PBEsol gives PtPdZn₂ (space group Pmmm, no. 47) a lowest Γ-point phonon frequency excluding acoustic modes (imaginary reported as negative) of 97.20 cm^-1.
PBE predicts that Al₂NP (space group R3m, no. 160) has a lowest Γ-point phonon frequency excluding acoustic modes (imaginary reported as negative) of 151.3 cm^-1.
EAM (force field) predicts that PdNi₂ (space group C2/c, no. 15) has a lowest Γ-point phonon frequency excluding acoustic modes (imaginary reported as negative) of 90.76 cm^-1.
PET-OMAD-S (machine-learned potential) predicts that ordered Si₁.₅Ge₀.₅C (space group Imm2, no. 44) has a lowest Γ-point phonon frequency excluding acoustic modes (imaginary reported as negative) of 182.8 cm^-1.
PBE predicts that ordered Hf₀.₅Ti₀.₅S₂ (space group Pc, no. 7) has a lowest Γ-point phonon frequency excluding acoustic modes (imaginary reported as negative) of 75.12 cm^-1.
SevenNet-l3i5+D3(BJ) (machine-learned potential) predicts that WMo₂S₃Se₃ (space group Cm, no. 8) has a lowest Γ-point phonon frequency excluding acoustic modes (imaginary reported as negative) of 80.79 cm^-1.
PET-OMat-S (machine-learned potential) predicts that W₅Mo₂ (space group C2/m, no. 12) has a lowest Γ-point phonon frequency excluding acoustic modes (imaginary reported as negative) of 97.63 cm^-1.
PET-OMat-S (machine-learned potential) gives VTaNbC₃ (space group Imm2, no. 44) a lowest Γ-point phonon frequency excluding acoustic modes (imaginary reported as negative) of 130.1 cm^-1.